Calculated properties

Crystal  Space group  System  Functional  Calculated Eg [eV]
Ta5W4  #139  (110) facet, 6.8 Å film  HSE06  0.00
SrPdZnGe2  #119  (100) facet, 4.3 Å film  HSE06  0.00
SrCaAuN  #63  (110) facet, 10.8 Å film  PBEsol  0.16
Li2ZnSi  #216  (110) facet, 6.3 Å film  optPBE-vdW  0.00
YCuO3  #62  (100) facet, 12.4 Å film  HSE12  2.16
FeCoNi4  #25  (110) facet, 4.0 Å film  HISS  0.00
MgCd2ZnO4  C2/m  (010) surface, 6.3 Å film  HSE06  1.44
Ba2CaB2S6  #12  -  HSE06  3.17